Simulation summary

Task: estimate the r2SCAN+rVV10 result for Sn(NMe2)4 adsorbed on α-cristobalite SiO2(101) with 4.9 Si-CH3 per nm² (0.61 intact molecules per nm²) (remark: at best metastable, as a reacted form is lower in r2SCAN+rVV10).
Answer: shortest nonbonded Sn···H distance between adsorbate Sn and surface H 3.14 Å and largest-magnitude change in Sn-N bond length on adsorption (signed) 0.019 Å